Q: What does PET-OMat-S (machine-learned potential) give for W3Mo3Al2 (P-4m2)?
A: The cell volume per atom is 15.6 Å^3/atom.

Task: estimate the optB88-vdW result for ScHfN (P3m1).
Answer: cell volume per atom 15.7 Å^3/atom